Simulation summary

Compound  Symmetry  System  Functional  Remark  Surface energy [J/m2]
YAuSi(112̄0) surface  P6₃mc  6.4 Å film  r2SCAN+D3(BJ)-ATM+SOC  doubtful  1.73
Nb₂CuCS₂(112̄0) surface  P3m1  5.0 Å film  r2SCAN meta-GGA  doubtful: it includes the strain energy of another functional's geometry  1.28
Ti₅Nb(010) surface  Amm2  4.9 Å film  DFT (PBEsol)  -  1.93
HfPtSi  P21/m  (010) surface, 5.8 Å film  DFT (PBEsol)  -  2.48